| crystal | symmetry | case | theory | remark | result |
|---|---|---|---|---|---|
| Ti2CoCuAl4 | R-3m | - | r2SCAN | - | lattice parameter along the a axis 4.332 Å; c-axis length 20.72 Å |
| U2SbN2 | I4/mmm | (101) facet, t_film = 3.6 Å | HISS | doubtful | E_vac − E_F 3.2 eV |
| MgPtGa3 | I4mm | (100) facet, t_film = 3.8 Å | PBEsol | - | surface energy σ 1.0 J m⁻² |
| magnesium metasilicate post-perovskite | - | point defect Se(Si), doped with 8.33% selenium | HSE06 | - | lattice parameter along the a axis 2.708 Å; unit-cell edge length b 9.138 Å; c-axis length 6.704 Å; average distance from the dopant site to its 6 nearest neighbors 1.989 Å; per-atom volume change ΔV/V_0 2.577 % |
| Ta2W2Se5Te3 | P1 | - | v2-sregTM | - | density of states within about 0.4 eV of the Fermi energy 0.478 states/eV per atom |
| SrAg2Te2 | P-3m1 | (10-11) facet, t_film = 7.1 Å | HISS | - | calculated VBM–CBM gap 2.5 eV |
| Mg2ScPd | Cmcm | point defect Zn(Mg), 1 out of 12 | r2SCAN | - | density of states within about 0.4 eV of the Fermi energy 0.586 states/eV per atom |
| AmOCl (americium oxychloride) | P4/nmm | - | PBEsol | - | highest spin moment of any atom 5.333 μ_B |
| Ba2CaMoO6 | C2/m | (010) facet, t_film = 5.9 Å | HSE12s+SOC | - | valence band maximum below the vacuum level 5.9 eV |
| GaAl4NAs4 | Cm | - | PBEsol | - | formation energy per atom -0.4 eV per atom |
| HfTiNi2 | - | (11-20)-oriented film, film thickness ~8 Å, plane indexed on the ordered lattice, Co replacing the outermost Ni atoms | r2SCAN | - | E_vac − E_F 4.0 eV |
| W5Ag | Cmmm | (100) surface, 9.1 Å film | HSE06 | - | calculated VBM–CBM gap 0.0 eV |
| MgCd2SeTe2 | P3m1 | point defect Sb(Te) (site 4 of 4), 1 out of 12 | r2SCAN | doubtful: the moment doesn't fit the electron count, so bands are partly filled on this k-mesh | total magnetic moment per cell 0.556 μ_B; highest spin moment of any atom 0.139 μ_B |
| ScCo2BSi | I4mm | - | vdW-DF2 | - | density of states within about 0.2 eV of the Fermi energy 0.399 states/eV per atom |
| Ag3Zn4Al4 | P-1 | (100) facet, t_film = 4.7 Å | HSE06 | doubtful: it includes the strain energy of another functional's geometry | surface energy σ 0.9 J m⁻² |
| Pt4Si | P4/nmm | (100) surface, 3.9 Å film | PBEsol | - | surface energy σ 2.0 J m⁻² |